Computed values

PBEsol on r²SCAN+rVV10 geometries predicts that a short-circuited TiN(111)/Al<sub>0.67</sub>Sc<sub>0.33</sub>N(0001)/TiN(111) capacitor with a wurtzite film and Ti-terminated electrodes (8 cation planes thick, ordered alloy with zigzag chains of the rarer cation, rock-salt TiN strained to fit the film, abrupt single-domain model, with 1 N removed and 1 O added for each outermost cation at its top interface, at the bottom electrode) (remark: the same calculation in r2SCAN+rVV10 missed its lab check; the electrode is strained by up to 5.6%; a band edge is near the Fermi level in r2SCAN+rVV10, so carriers may spill into the film; includes any change in the interface's bonding) has a ferroelectric modulation of the electron barrier height (polarisation away from minus towards the electrode) of -1.16 eV.

LDA on r²SCAN+rVV10 geometries predicts that a shorted capacitor of polar (Pca21) HfO2 (111) between Ru(0001) electrodes (6 cation planes thick, hcp Ru strained to fit the film, abrupt single-domain model, polarization counted from cubic fluorite, with 1 O added for each outermost cation at its top interface, at the top electrode) (remark: the same calculation in r2SCAN+rVV10 missed its lab check; includes any change in the interface's bonding) has a ferroelectric modulation of the electron barrier height (polarisation away from minus towards the electrode) of -0.06 eV.

TASK on r²SCAN+rVV10 geometries gives a shorted capacitor of polar (Pca21) Hf0.5Zr0.5O2 (001) between W(110) electrodes (8 cation planes thick, ordered alloy, bcc W strained to fit the film, abrupt single-domain model, polarization counted from cubic fluorite, with Pt in place of the metal of the electrode's first plane at its top interface, at the top electrode) (remark: the same calculation in r2SCAN+rVV10 missed its lab check; an electrode reconstructed; includes any change in the interface's bonding) a ferroelectric modulation of the electron barrier height (polarisation away from minus towards the electrode) of -0.96 eV.

LDA on r²SCAN+rVV10 geometries gives a shorted capacitor of polar (Pca21) Hf0.5Zr0.5O2 (111) between Rh(111) electrodes (6 cation planes thick, ordered alloy, fcc Rh strained to fit the film, abrupt single-domain model, polarization counted from cubic fluorite, with 1/2 F added for each outermost cation at its top interface, at the bottom electrode) (remark: the same calculation in r2SCAN+rVV10 missed its lab check; rough, as the potential in the film isn't linear; includes any change in the interface's bonding) a ferroelectric modulation of the electron barrier height (polarisation away from minus towards the electrode) of 0.04 eV.

spin-polarized r²SCAN+rVV10 on geometries relaxed without spin gives a short-circuited VN(111)/Al<sub>0.86</sub>Sc<sub>0.14</sub>N(0001)/VN(111) capacitor with a wurtzite film and N-terminated electrodes (ferroelectric: 8 cation layers, single domain, ordering: zigzag minority-cation chains, electrodes: rock-salt VN strained to the ferroelectric, interfaces: abrupt) (remark: the same calculation in r2SCAN+rVV10 missed its lab check; an electrode reconstructed; includes any change in the interface's bonding) a ferroelectric modulation of the electron barrier height (polarisation away from minus towards the electrode) of -0.18 eV.

LDA on r²SCAN+rVV10 geometries gives the Mo/o-Hf<sub>0.5</sub>Zr<sub>0.5</sub>O<sub>2</sub>/Mo stack in short circuit ((001)-oriented Pca2_1 film, (110)-oriented metal) (8 cation planes thick, ordered alloy, bcc Mo strained to fit the film, abrupt single-domain model, polarization counted from cubic fluorite, with Nb in place of all the outermost cations and 1/2 O added for each outermost cation at its top interface, at the bottom electrode) (remark: the same calculation in r2SCAN+rVV10 missed its lab check; includes any change in the interface's bonding) a ferroelectric modulation of the electron barrier height (polarisation away from minus towards the electrode) of 0.10 eV.

TASK on r²SCAN+rVV10 geometries gives a Pca2_1 HfO<sub>2</sub>(111) ferroelectric capacitor with Pd(111) electrodes under short-circuit boundary conditions (single-domain film of 6 cation layers, sharp interfaces, fcc Pd electrodes strained to the film lattice, P relative to cubic fluorite) (remark: the same calculation in r2SCAN+rVV10 missed its lab check; includes any change in the interface's bonding) a ferroelectric modulation of the electron barrier height (polarisation away from minus towards the electrode) of 0.18 eV.

PBEsol with a finer k-mesh on r²SCAN+rVV10 geometries gives a wurtzite Al<sub>0.67</sub>Sc<sub>0.33</sub>N(0001) capacitor with short-circuited Pt(111) electrodes (8 cation planes thick, ordered alloy with zigzag chains of the rarer cation, fcc Pt strained to fit the film, abrupt single-domain model, with Ga in place of all the outermost cations at its top interface, at the top electrode) (remark: the same calculation in r2SCAN+rVV10 missed its lab check; includes any change in the interface's bonding) a ferroelectric modulation of the electron barrier height (polarisation away from minus towards the electrode) of -0.59 eV.

PBEsol on r²SCAN+rVV10 geometries gives a shorted capacitor of polar (Pca21) Hf0.5Zr0.5O2 (001) between RuAl(110) electrodes (8 cation planes thick, ordered alloy, CsCl-type RuAl strained to fit the film, abrupt single-domain model, polarization counted from cubic fluorite) (remark: the same calculation in r2SCAN+rVV10 missed its lab check; includes any change in the interface's bonding) a ferroelectric modulation of the electron barrier height (polarisation away from minus towards the electrode) of -0.05 eV.

TASK on r²SCAN+rVV10 geometries predicts that a wurtzite Al<sub>0.86</sub>B<sub>0.14</sub>N(0001) capacitor with N-terminated MoN(0001) electrodes under short-circuit boundary conditions (8-cation-layer monodomain film, minority cations ordered in zigzag chains, sharp interfaces, NiAs-structure MoN electrodes strained to the film lattice) (remark: the same calculation in r2SCAN+rVV10 missed its lab check; the electrode is strained by up to 6.4%; an electrode reconstructed; sensitive to spin; includes any change in the interface's bonding) has a ferroelectric modulation of the electron barrier height (polarisation away from minus towards the electrode) of 1.58 eV.

r²SCAN+rVV10 gives a Pca2_1 Hf<sub>0.5</sub>Zr<sub>0.5</sub>O<sub>2</sub>(111) ferroelectric capacitor with Ir(111) electrodes under short-circuit boundary conditions (6 cation planes thick, ordered alloy, fcc Ir strained to fit the film, abrupt single-domain model, polarization counted from cubic fluorite, with 1/2 O added for each outermost cation at its top interface, at the bottom electrode) (remark: this method missed its lab check; includes any change in the interface's bonding) a ferroelectric modulation of the electron barrier height (polarisation away from minus towards the electrode) of -0.11 eV and an effective screening length of the electrodes of -0.015 Å.

PBEsol with a finer k-mesh on r²SCAN+rVV10 geometries predicts that a (001)-oriented ferroelectric PbTiO<sub>3</sub> film (P4mm) sandwiched between short-circuited ruthenium-terminated RuAl(001) electrodes (16 cation planes thick, ending in TiO2 below and PbO above, CsCl-type RuAl strained to fit the film, abrupt single-domain model, at the bottom electrode) (remark: the same calculation in r2SCAN+rVV10 missed its lab check; the electrode is strained by up to 8.0%; carriers spilled into the film in r2SCAN+rVV10, so barriers and fields reflect a pinned band edge, not the interface; includes any change in the interface's bonding) has a ferroelectric modulation of the electron barrier height (polarisation away from minus towards the electrode) of 0.75 eV.

LDA on r²SCAN+rVV10 geometries predicts that a metal-ferroelectric-metal stack of (001)-oriented Pca2_1 Hf<sub>0.5</sub>Zr<sub>0.5</sub>O<sub>2</sub> and Si-terminated CoSi<sub>2</sub>(001) at zero bias (8 cation planes thick, ordered alloy, fluorite-type CoSi2 strained to fit the film, abrupt single-domain model, polarization counted from cubic fluorite, with 1/2 F added for each outermost cation at its top interface, at the bottom electrode) (remark: the same calculation in r2SCAN+rVV10 missed its lab check; the electrode is strained by up to 5.1%; an electrode reconstructed; includes any change in the interface's bonding) has a ferroelectric modulation of the electron barrier height (polarisation away from minus towards the electrode) of -0.06 eV.

LDA on r²SCAN+rVV10 geometries gives a PbTiO<sub>3</sub>(001) thin-film capacitor (polar tetragonal P4mm phase) with O-terminated IrO<sub>2</sub>(110) electrodes at zero bias (short circuit) (11 cation planes thick, ending in TiO2, rutile IrO2 strained to fit the film, abrupt single-domain model) (remark: the same calculation in r2SCAN+rVV10 missed its lab check; an electrode reconstructed; a band edge is near the Fermi level in r2SCAN+rVV10, so carriers may spill into the film; includes any change in the interface's bonding) a ferroelectric modulation of the electron barrier height (polarisation away from minus towards the electrode) of 0.44 eV.

RPBE on r²SCAN+rVV10 geometries predicts that a shorted capacitor of tetragonal (P4mm) PbZr0.5Ti0.5O3 (001) between Au(001) electrodes (17 cation planes thick, ending in (Zr,Ti)O2, ordered alloy, fcc Au strained to fit the film, abrupt single-domain model) (remark: the same calculation in r2SCAN+rVV10 missed its lab check; sensitive to the k-mesh; includes any change in the interface's bonding) has a ferroelectric modulation of the electron barrier height (polarisation away from minus towards the electrode) of 1.16 eV.

PBEsol on r²SCAN+rVV10 geometries gives an orthorhombic (Pca2_1) HfO<sub>2</sub>(001) ferroelectric capacitor with Zr-terminated ZrN(111) electrodes at zero bias (monodomain film of 8 cation layers, rocksalt ZrN electrodes strained to the film lattice, sharp interfaces, P relative to cubic fluorite) (remark: the same calculation in r2SCAN+rVV10 missed its lab check; the electrode is strained by up to 6.9%; includes any change in the interface's bonding) a ferroelectric modulation of the electron barrier height (polarisation away from minus towards the electrode) of 0.38 eV.

LDA on r²SCAN+rVV10 geometries gives a Pca2_1 Hf<sub>0.5</sub>Zr<sub>0.5</sub>O<sub>2</sub>(111) ferroelectric capacitor with Pt(111) electrodes under short-circuit boundary conditions (6 cation planes thick, ordered alloy, fcc Pt strained to fit the film, abrupt single-domain model, polarization counted from cubic fluorite, with 1/2 O removed for each outermost cation at its top interface, at the top electrode) (remark: the same calculation in r2SCAN+rVV10 missed its lab check; an electrode reconstructed; includes any change in the interface's bonding) a ferroelectric modulation of the electron barrier height (polarisation away from minus towards the electrode) of -0.06 eV.

RPBE on r²SCAN+rVV10 geometries predicts that a shorted capacitor of polar (Pca21) Hf0.5Zr0.5O2 (001) between N-ended NbN(111) electrodes (8 cation planes thick, ordered alloy, rock-salt NbN strained to fit the film, abrupt single-domain model, polarization counted from cubic fluorite) (remark: the same calculation in r2SCAN+rVV10 missed its lab check; an electrode reconstructed; includes any change in the interface's bonding) has a ferroelectric modulation of the electron barrier height (polarisation away from minus towards the electrode) of -1.67 eV.

r²SCAN+rVV10 gives a short-circuited IrAl(001)/Zn<sub>0.67</sub>Mg<sub>0.33</sub>O(0001)/IrAl(001) capacitor with a wurtzite film and Al-terminated electrodes (8 cation planes thick, ordered alloy with zigzag chains of the rarer cation, CsCl-type IrAl strained to fit the film, single domain) (remark: this method missed its lab check; the electrode is strained by up to 6.2%; an interface reacted; a band edge is near the Fermi level in r2SCAN+rVV10, so carriers may spill into the film; includes any change in the interface's bonding) a ferroelectric modulation of the electron barrier height (polarisation away from minus towards the electrode) of -0.67 eV and an effective screening length of the electrodes of -0.034 Å.

PBEsol on r²SCAN+rVV10 geometries gives the Ru/o-ZrO<sub>2</sub>/Ru stack in short circuit ((111)-oriented Pca2_1 film, (0001)-oriented metal) (6 cation planes thick, hcp Ru strained to fit the film, abrupt single-domain model, polarization counted from cubic fluorite, with 1/2 O removed and 1/2 F added for each outermost cation at its top interface, at the top electrode) (remark: the same calculation in r2SCAN+rVV10 missed its lab check; includes any change in the interface's bonding) a ferroelectric modulation of the electron barrier height (polarisation away from minus towards the electrode) of -0.29 eV.

PBEsol on r²SCAN+rVV10 geometries predicts that a short-circuited NiAl(001)/Ga<sub>0.67</sub>Sc<sub>0.33</sub>N(0001)/NiAl(001) capacitor with a wurtzite film and Ni-terminated electrodes (8-cation-layer monodomain film, minority cations ordered in zigzag chains, sharp interfaces, CsCl-structure NiAl electrodes strained to the film lattice) (remark: the same calculation in r2SCAN+rVV10 missed its lab check; includes any change in the interface's bonding) has a ferroelectric modulation of the electron barrier height (polarisation away from minus towards the electrode) of 0.38 eV.

TASK on r²SCAN+rVV10 geometries gives a shorted capacitor of polar (Pca21) Hf0.5Zr0.5O2 (111) between Re(0001) electrodes (6 cation planes thick, ordered alloy, hcp Re strained to fit the film, abrupt single-domain model, polarization counted from cubic fluorite) (remark: the same calculation in r2SCAN+rVV10 missed its lab check; includes any change in the interface's bonding) a ferroelectric modulation of the electron barrier height (polarisation away from minus towards the electrode) of -0.14 eV.

RPBE on r²SCAN+rVV10 geometries gives a shorted capacitor of polar (Pca21) Hf0.5Zr0.5O2 (001) between Ti-ended TiN(111) electrodes (8 cation planes thick, ordered alloy, rock-salt TiN strained to fit the film, abrupt single-domain model, polarization counted from cubic fluorite, with 1/2 O added for each outermost cation at its top interface, at the bottom electrode) (remark: the same calculation in r2SCAN+rVV10 missed its lab check; electrons in the film probably pin an interface's barrier; includes any change in the interface's bonding) a ferroelectric modulation of the electron barrier height (polarisation away from minus towards the electrode) of 0.43 eV.

LDA on r²SCAN+rVV10 geometries predicts that a short-circuited TiC(111)/ZnO(0001)/TiC(111) capacitor with a wurtzite film and C-terminated electrodes (8 cation layers thick, rock-salt TiC strained to match the film, abrupt interfaces, single domain) (remark: the same calculation in r2SCAN+rVV10 missed its lab check; the electrode is strained by up to 5.7%; an electrode reconstructed; sensitive to the k-mesh; a band edge is near the Fermi level in r2SCAN+rVV10, so carriers may spill into the film; includes any change in the interface's bonding) has a ferroelectric modulation of the electron barrier height (polarisation away from minus towards the electrode) of -0.80 eV.

RPBE on r²SCAN+rVV10 geometries predicts that a shorted capacitor of wurtzite ZnO (0001) between Zr(0001) electrodes (8 cation planes thick, hcp Zr strained to fit the film, single domain) (remark: the same calculation in r2SCAN+rVV10 missed its lab check; an interface reacted; sensitive to the k-mesh; a band edge is near the Fermi level in r2SCAN+rVV10, so carriers may spill into the film; includes any change in the interface's bonding) has a ferroelectric modulation of the electron barrier height (polarisation away from minus towards the electrode) of 0.07 eV.

r²SCAN+rVV10 gives the Mo/o-ZrO<sub>2</sub>/Mo stack in short circuit ((001)-oriented Pca2_1 film, (110)-oriented metal) (8 cation planes thick, bcc Mo strained to fit the film, abrupt single-domain model, polarization counted from cubic fluorite, with 1 O removed for each outermost cation at its top interface, at the bottom electrode) (remark: this method missed its lab check; includes any change in the interface's bonding) a ferroelectric modulation of the electron barrier height (polarisation away from minus towards the electrode) of -0.11 eV and an effective screening length of the electrodes of -0.010 Å.

PBEsol with a finer k-mesh on r²SCAN+rVV10 geometries gives a wurtzite Al<sub>0.67</sub>Sc<sub>0.33</sub>N(0001) capacitor with short-circuited Mo(110) electrodes (8 cation planes thick, ordered alloy with zigzag chains of the rarer cation, bcc Mo strained to fit the film, abrupt single-domain model, with 1/3 N removed and 1/3 O added for each outermost cation at its top interface, at the bottom electrode) (remark: the same calculation in r2SCAN+rVV10 missed its lab check; includes any change in the interface's bonding) a ferroelectric modulation of the electron barrier height (polarisation away from minus towards the electrode) of -0.38 eV.

LDA on r²SCAN+rVV10 geometries predicts that the W/o-HfO<sub>2</sub>/W stack in short circuit ((001)-oriented Pca2_1 film, (110)-oriented metal) (8 cation planes thick, bcc W strained to fit the film, abrupt single-domain model, polarization counted from cubic fluorite, with 1/2 N added for each outermost cation at its top interface, at the bottom electrode) (remark: the same calculation in r2SCAN+rVV10 missed its lab check; includes any change in the interface's bonding) has a ferroelectric modulation of the electron barrier height (polarisation away from minus towards the electrode) of -0.52 eV.

r²SCAN+rVV10 predicts that the Ru/o-Hf<sub>0.5</sub>Zr<sub>0.5</sub>O<sub>2</sub>/Ru stack in short circuit ((111)-oriented Pca2_1 film, (0001)-oriented metal) (6 cation planes thick, ordered alloy, hcp Ru strained to fit the film, abrupt single-domain model, polarization counted from cubic fluorite, with Mo in place of the metal of the electrode's first plane at its top interface, at the top electrode) (remark: this method missed its lab check; includes any change in the interface's bonding) has a ferroelectric modulation of the electron barrier height (polarisation away from minus towards the electrode) of -0.12 eV and an effective screening length of the electrodes of -0.015 Å.

PBEsol with a finer k-mesh on r²SCAN+rVV10 geometries gives a short-circuited HfN(111)/ZnO(0001)/HfN(111) capacitor with a wurtzite film and N-terminated electrodes (8 cation layers thick, rock-salt HfN strained to match the film, abrupt interfaces, single domain) (remark: the same calculation in r2SCAN+rVV10 missed its lab check; an electrode reconstructed; sensitive to the k-mesh; carriers spilled into the film in r2SCAN+rVV10, so barriers and fields reflect a pinned band edge, not the interface; includes any change in the interface's bonding) a ferroelectric modulation of the electron barrier height (polarisation away from minus towards the electrode) of -1.23 eV.

PBEsol on r²SCAN+rVV10 geometries gives a wurtzite AlN(0001) capacitor with short-circuited Pt(111) electrodes (8 cation planes thick, fcc Pt strained to fit the film, abrupt single-domain model, with 1/3 N removed and 1/3 O added for each outermost cation at its top interface, at the top electrode) (remark: the same calculation in r2SCAN+rVV10 missed its lab check; an electrode reconstructed; includes any change in the interface's bonding) a ferroelectric modulation of the electron barrier height (polarisation away from minus towards the electrode) of 0.63 eV.

TASK on r²SCAN+rVV10 geometries predicts that a short-circuited Pd(001)/PbZr<sub>0.5</sub>Ti<sub>0.5</sub>O<sub>3</sub>(001)/Pd(001) capacitor with a tetragonal P4mm film (17 cation planes, (Zr,Ti)O<sub>2</sub>-terminated ordered alloy, face-centred cubic Pd strained to fit the film, abrupt monodomain) (remark: the same calculation in r2SCAN+rVV10 missed its lab check; sensitive to spin; includes any change in the interface's bonding) has a ferroelectric modulation of the electron barrier height (polarisation away from minus towards the electrode) of 1.38 eV.